Within r2SCAN+rVV10, a surface N atom (bonded to 3 Al, and to Ta of the adsorbate; 0.2 Å above the adsorbate-free surface's top heavy atom) beside reacted Ta(NMe2)5 (split into C8H24N4Ta (on Al and N) and C2H6N (on Al)) on clean (10$\bar{1}$0) surface of AlN (surface coverage 0.59 nm⁻²) (remark: other products may be lower) is found to have a minimum N–Al bond length of 1.96 Å, a d$_{max}$(N–Al) of 1.98 Å and a bond length between surface N and adsorbate Ta of 1.97 Å.